First-principles data

Calculations on a rearranged form of amorphous Al2O3 with OH, after replacing 0.9 OH per nm² by Br (1.11 nm² cell) with r2SCAN+rVV10 (remark: a rebuilt layer, which a real surface needn't reach; from a provisional projection; one patch of a glass that a learned potential made) yield a bond-averaged Br-Al ICOHP for added Br atoms with Al coordination number 1 of -6.98 eV and an average Br–Al ICOBI of added Br atoms coordinated to 1 Al of 0.91.
With rev-vdW-DF2, we obtain for MoF₅ adsorbed on the Si-terminated Mo₃Si(110) surface precovered with 8.9 Si atoms/nm² (1.35 nm² cell) a shortest Mo–Si bond length between adsorbate and surface of 2.55 Å, a shortest F–Si bond length between adsorbate and surface of 1.71 Å and a longest molybdenum-fluorine bond length in the adsorbate of 2.34 Å.
Calculations on Y-doped Cu Σ5 (310)[001] symmetric tilt grain boundary (fcc) (one solute atom per 0.81 nm²) with PBEsol (remark: the same calculation in r2SCAN missed its lab check) yield a lowest segregation energy, referenced to a substitutional site in bulk Cu (negative values favour segregation) of -2.24 eV.
With LAK on r2SCAN geometries, we obtain for an O atom (bonded to 1 In and 3 Ga; to 1 In and 2 Ga without the defect; 2.50 Å from the defect) at an O vacancy holding one H (charge -1; as H on metal; the missing O was bonded to 3 Ga; nearest metals Ga at 1.9 Å, Ga at 2.1 Å, Ga at 2.2 Å, Ga at 3.2 Å and Ga at 3.3 Å) in a-In-Ga-O (cation ratio In:Ga = 1:5) (remark: such values missed their lab check; a learned potential made the glass; metals trap two of the electrons, and in HSE06 such forms are almost never as stable as charge +1) a ¹⁷O quadrupolar coupling constant C_Q of -2.70 MHz.
With LAK on r2SCAN geometries, we obtain for a Ga atom (neighbours O at 1.90, 1.94, 1.96 and 1.97 Å; nearest metal In at 2.94 Å; 1.96 Å from the defect) at an O vacancy with one H 2.8 Å away (charge 0; as H on metal; the missing O was bonded to 1 In, 1 Ga and 2 Zn; the metals nearest to the vacant site are Ga at 2.0 Å, In at 2.0 Å, Zn at 2.2 Å, Zn at 2.5 Å and In at 3.6 Å) in a-In–Ga–Zn–O with cation ratio In:Ga:Zn = 3:2:1 (remark: not checked against measurements; a learned potential made the glass; it may ionize in a larger cell; the isotropic part lacks core polarization; this form is never the stable one in HSE06) a Fermi contact term of the ⁶⁹Ga nucleus of 769 MHz, a principal value of A(⁶⁹Ga) with the smallest magnitude of 735 MHz, a ⁶⁹Ga hyperfine tensor eigenvalue of second-largest magnitude of 736 MHz and a largest-magnitude principal value of the ⁶⁹Ga hyperfine tensor of 837 MHz.
Calculations on a barium–hydrogen defect pair (Ba_{Hf}–Hᵢ) in monoclinic HfO₂ (#14) (net spin 1 μB at charge 0 and 0 μB at charge -1, in a metastable form at charge -1) with HISS + one-dimensional multiphonon theory with HSE06 coupling (remark: one charge is never the lowest (negative U); the host also self-traps holes; from an extrapolated curve; near or past the s-wave limit, so it only shows fast capture; such values missed their lab check badly, and real capture can be far faster) yield a hole capture cross-section σp at 300 K via direct multiphonon emission, defect charge q = -1 before capture of 8.4e-15 cm².
With ωB97M-V/SMD//B3LYP-D4 with no outer waters, we obtain for aqueous [WO2(C3H2O4)2]²⁻ (distorted octahedral, singlet, ligand bound by 4 carboxyl O; ligand, in any protonation state: malonate) an E(HOMO) of -10.083 eV, an E_LUMO (possibly a diffuse state) of 0.517 eV, a continuum solvation energy of -687.8 kJ mol⁻¹ and a dipole moment about the center of mass of 0.54 D.
Calculations on a Ga atom (in CH3Ga; bonded to C, and to 4 O of the surface) of the adsorbed product of the step O-H* + O-GaMe2* → (O)2GaMe* + CH4 (earlier: GaMe3 binds at O-H and loses Me as CH4) on (010) β-Ga₂O₃ hydroxylated to 5.8 bridging and 5.8 terminal OH/nm² (coverage 0.73 per nm²) with PBEsol ΔSCF on r2SCAN+rVV10 geometries (remark: its lab check passed, but had no case like this; its calibration, in a metal, may not carry over; the product may have lower forms) yield a BE(Ga 2p3/2) relative to E_vac of the surface prior to adsorption (single-line experimental calibration) of 1121.94 eV.
With r2SCAN ΔSCF on r2SCAN+rVV10 geometries, we obtain for a C atom (bonded to 2 H, C and Si) of intact adsorbed (3-aminopropyl)triethoxysilane on bare Ru(0001) surface (coverage 0.63 per nm²) (remark: not checked against measurements) a core-level C 1s binding-energy shift (relative to C bonded to 2 H, C and Si in gaseous APTES, after adding the adsorbate-free surface's work function) of 0.11 eV, an initial-state part of the C 1s shift (relative to C bonded to 2 H, C and Si in gaseous APTES, after adding the adsorbate-free surface's work function) of 2.67 eV and a final-state (screening) part of the C 1s shift (relative to C bonded to 2 H, C and Si in gaseous APTES, after adding the adsorbate-free surface's work function) of -2.56 eV.
With r2SCAN on r2SCAN+rVV10 geometries, we obtain for an Al atom (in C2H6Al; bonded to 2 C, and to 2 Si of the surface) of reacted AlMe3 (split into C2H6Al (on Si) and CH3 (on Si)) on bare Si(111), with adatoms and rest atoms (2×2) (coverage 0.65 per nm²) (remark: the real surface's full reconstruction is left out; other products may be lower) a ground-state QTAIM charge of Al of 2.10 e, a Bader charge on core-ionised Al, counting the hole's positive charge of 1.42 e and a Bader electrons gained by the adsorbate upon core-hole creation (overestimates the charge transfer) of 1.21.
Calculations on the dissociative step H₂* → 2 H* on the Ir(111) slab precovered to 2.5 Me-amd nm⁻² (1.61 nm² cell, Me-amd: N,N'-dimethylacetamidinate) with harmonic transition-state theory on r2SCAN+rVV10//rev-vdW-DF2 (remark: the same calculation in rev-vdW-DF2 missed its lab check on clean surfaces' barriers; the saddle is mainly another motion than the bond's breaking) yield a log10 of the forward rate constant in s⁻¹ at 200 °C of 10.3, a log10 of the forward rate constant in s⁻¹ at 300 °C of 10.6, a log10 of the forward rate constant in s⁻¹ at 400 °C of 10.9, a log10 of the reverse reaction rate per site in s⁻¹ at unit coverages and 300 °C of 2.7 and a log10 γ (reaction probability per gas-phase collision with the surface, no blocking by the layer, 300 °C) of -2.0.
Calculations on the reaction InCl(g) → InCl* (adsorption of a growth species) on clean (110) surface of InAs (1.57 nm² cell) with ωB97M-V//r2SCAN+rVV10 (remark: not checked against measurements) yield a ΔE_ads (negative when energetically favorable) of -1.43 eV.
With harmonic transition-state theory on optB88-vdW//rev-vdW-DF2, we obtain for the reaction Ru(acac)2(CO)2* → Ru(acac)(CO)2* + acac* on Al-terminated RuAl(100) precovered with 4.3 C2H5 per nm² (1.61 nm² cell, acac: acetylacetonate) (remark: the same calculation in rev-vdW-DF2 missed its lab check on clean surfaces' barriers; only an estimate, as no saddle converged; may be too fast, as any rise to the separated fragments isn't counted) a log10 of the forward rate constant in s⁻¹ at 200 °C of 9.3, a log10 of the forward rate constant in s⁻¹ at 300 °C of 10.4 and a log10 of the forward rate constant in s⁻¹ at 400 °C of 11.2.
Calculations on antimony diffusion by exchange with a vacancy in TiN (#225) (on N's site, paired with a vacancy of N) with RPBE on r2SCAN geometries (remark: not checked against measurements; activation energies built on it missed their lab check) yield a migration energy for three-dimensional diffusion of 2.74 eV and an energy of the highest solute–vacancy exchange transition state above the lowest-energy solute–vacancy pair of 2.02 eV.
With HISS, we obtain for a Ga vacancy near the interface of pseudomorphic Al0.5Ga0.5N on GaN(0001) (1.6 Å into the Al0.5Ga0.5N from interface 1, the Ga face, (0001), of GaN against Al0.5Ga0.5N, at a site bonded to 4 N) (remark: one site in one model; a broken-symmetry spin state; the same calculation in HSE06 missed its lab check) a U_eff = E(q+1) + E(q−1) − 2E(q) at q = 0 of 0.31 eV.
Calculations on B on Al's site next to a vacancy of N in wurtzite AlN (P63mc) (charge +2, spin 1/2, about Cs symmetry, nucleus: Al with 3 N at 1.82 to 1.83 Å, 3.45 Å from the atom with the most spin) with HSE06 (remark: the isotropic part lacks core polarization) yield a ²⁷Al isotropic hyperfine coupling constant of 4.90 MHz and a b(²⁷Al) = (A∥ − A_iso)/2 of 6.89 MHz.
With RPBE//rev-vdW-DF2, we obtain for the reaction NiCl2* → NiCl* + Cl* on Si-terminated NiSi2(111) precovered with 6.1 I per nm² (1.15 nm² cell) (remark: a bond is so stretched that an adsorbate may be little more than its pieces; further bonds break past the saddle) an Ea from the adsorbed reactant of 0.10 eV.
With r2SCAN+rVV10//rev-vdW-DF2, we obtain for the reaction Co(acac)3* → Co(acac)2* + acac* on Si-terminated CoSi2(111) precovered with 6.1 H per nm² (1.49 nm² cell, acac: acetylacetonate) (remark: the same calculation in rev-vdW-DF2 missed its lab check on clean surfaces' barriers; DFT didn't follow the whole path; the clean surface's value is doubtful) a ΔETS relative to the clean surface (gas-phase reference for both) of 0.45 eV.
Calculations on a vacancy–hydrogen defect pair (v_{O}–Hᵢ) in bromellite (BeO) (charge -3, C1 symmetry, local vibrational mode: the 2nd highest of 3, mainly a stretch of Be-H) with r2SCAN (remark: less sure, as it changed much in a smaller cell) yield a harmonic wavenumber of 1724 cm⁻¹ and a harmonic frequency with the defect's H replaced by D of 1253 cm⁻¹.
Calculations on Zn dissolved in Mo₂C (#60) (rich limits set by the pure elements or spontaneous vacancies, ignoring other compounds) with r2SCAN (remark: not checked against measurements) yield an equilibrium activation energy for diffusion by the interstitial mechanism, relative to its most stable site (Mo-rich limit) of 4.33 eV and an equilibrium activation energy for diffusion by the interstitial mechanism, relative to its most stable site (C-rich limit) of 4.58 eV.
With ωB97M-V//ωB97X-D3(BJ), we obtain for gaseous La(NMe2)(OH) (name: (dimethylamido)(hydroxo)lanthanum) (remark: not checked against measurements) an adiabatic IP of 4.63 eV.
With RPBE-D3//r2SCAN+rVV10, we obtain for OH precursor or reactant on an unpassivated β-Si₃N₄(10-10) surface (coverage 0.76 per nm², intact) (remark: not checked against measurements) an Ead (negative values indicate attraction to the surface) of -5.37 eV.
With r2SCAN on r2SCAN+rVV10 geometries, we obtain for a surface Rh atom (bonded to 9 Rh, and to Br of the adsorbate; level with the adsorbate-free surface's top heavy atom; one of 4 alike) beside intact adsorbed TiBr4 on bare Rh(111) surface (coverage 1.01 per nm²) (remark: partly dissociated, with a bond stretched by over 18%) a ground-state QTAIM charge of Rh of 0.02 e, a Bader charge on core-ionised Rh, counting the hole's positive charge of -0.09 e and a difference between the highest and lowest initial-state Rh 3d5/2 shifts of like atoms of 0.06 eV.
With PBEsol ΔSCF on r2SCAN+rVV10 geometries, we obtain for a surface O atom (bonded to In, and to C of the adsorbate; 1.0 Å above the adsorbate-free surface's top heavy atom) beside intact adsorbed HCOOH on pristine bixbyite-type In₂O₃(111) (coverage 0.56 per nm²) (remark: at best metastable, as a reacted form is lower; a bond of the surface opens) a BE(O 1s) relative to E_vac of the surface prior to adsorption (single-line experimental calibration) of 535.64 eV and an O 1s core-level shift with respect to the substrate line of 0.53 eV.
With optB88-vdW//rev-vdW-DF2, we obtain for SiBr3I adsorbed on Si/Ti-terminated C54-TiSi2(131) (axes a < b < c) (remark: the same calculation in rev-vdW-DF2 missed its lab check; an adsorbate has partly split; some starts fell apart, so it may be short-lived) an adsorption energy, with more negative values meaning stronger binding of -2.59 eV and a formation energy (gas-phase reference states: HBr, SiH₄, HI, H₂) of -5.58 eV.
Calculations on a Ga atom (bonded to 4 O; 2.39 Å from the defect) at an O vacancy with one H 3.7 Å away (charge -1; as H on metal; the missing O was bonded to 1 In and 2 Ga; the metals nearest to the vacant site are In at 1.5 Å, In at 2.0 Å, In at 2.4 Å, In at 3.3 Å and Ga at 3.3 Å) in a-In-Ga-O (cation ratio In:Ga = 1:1) with LAK on r2SCAN geometries (remark: such values missed their lab check; a learned potential made the glass; it may ionize in a larger cell; metals trap two of the electrons, and in HSE06 such forms are almost never as stable as charge +1) yield a quadrupole interaction constant C_Q of the ⁷¹Ga nucleus of -11.5 MHz.
Calculations on a calcium–beryllium defect pair (Ca_{Ga}–Beᵢ) in wurtzite GaN (charge +1, atom: N with 1 Be at 1.59 Å, 3 Ga at 1.98 Å and 1 Ca at 2.29 Å, 1.6 Å from the defect) with r2SCAN ΔSCF (remark: such values missed their lab check) yield a N 1s BE shift vs. pristine crystal of 0.46 eV, an initial-state term of ΔEB(N 1s) (defective minus perfect crystal) of 0.27 eV and a ΔEB(N 1s) due to final-state effects (vs. the pristine host) of 0.19 eV.
Calculations on gaseous NH3 (name: ammonia) with binary-encounter-Bethe (BEB) theory on G0W0 levels//ωB97X-D3(BJ) (remark: not checked against measurements) yield a total ionization cross section at an incident electron energy of 12 eV of 0.103 Å², a total ionization cross section at an incident electron energy of 15 eV of 0.378 Å², a total ionization cross section at an incident electron energy of 20 eV of 0.989 Å², a total ionization cross section at an incident electron energy of 30 eV of 2.01 Å², a total ionization cross section at an incident electron energy of 50 eV of 2.94 Å² and a total ionization cross section at an incident electron energy of 70 eV of 3.18 Å².
Calculations on a polar o-phase (Pca21) Hf₀.₅Zr₀.₅O₂ (011) film with 8 layers of metal ions and vacuum on both sides (polar axis c, Hf and Zr in alternate planes, with 3 HCl taken up on each face per 37 Å² cell) with r2SCAN+rVV10 (remark: not checked against measurements; it may have no barrier to the lower form; some molecules are loosely bound and turn easily; sensitive to the arrangement of H; only metastable; the k-mesh can miss a band edge) yield an Eea relative to the bulk conduction-band edge (negatively polarised face) of 3.88 eV.
With TASK, we obtain for an O vacancy–N complex near the amorphous Al₂O₃/bixbyite In₂O₃(001) interface (7.3 Å into the bixbyite In2O3 from interface 1) (remark: one site in one model; the defect moves or rebonds away from this site; an unsure charge correction; the same calculation in HSE06 missed its lab check) an ε(+5/+4) above EV of bixbyite In₂O₃ of 0.00 eV and an ε(+4/+2) above EV of bixbyite In₂O₃ of 0.44 eV.
Calculations on a Ga atom (neighbours O at 1.86, 1.90, 1.95 and 2.27 Å; H at 1.55 Å; nearest metal Ga at 2.86 Å; 1.55 Å from the defect) at an O vacancy holding one H (charge +1; as H on metal; the missing O was bonded to 2 Ga and 1 Zn; nearest metals Ga at 1.7 Å, Zn at 3.0 Å, Ga at 3.0 Å, Ga at 3.2 Å and Ga at 3.5 Å) in a-Ga-Zn-O (cation ratio Ga:Zn = 2:1) with r2SCAN (remark: such values missed their lab check; a learned potential made the glass; includes a lasting rearrangement of the glass) yield a quadrupole interaction constant C_Q of the ⁷¹Ga nucleus of -28.7 MHz and an EFG asymmetry parameter η of 0.22.
Calculations on an O atom (bonded to 3 In; 3.53 Å from the defect) at interstitial H (charge -1; as H on metal; nearest metals Zn at 1.6 Å, In at 2.0 Å, In at 3.3 Å, In at 3.3 Å and Zn at 3.4 Å) in a-In–Ga–Zn–O with cation ratio In:Ga:Zn = 5:1:6 with LAK on r2SCAN geometries (remark: such values missed their lab check; a learned potential made the glass; usually not the lowest form at this charge) yield a ¹⁷O quadrupolar coupling constant C_Q of 4.66 MHz.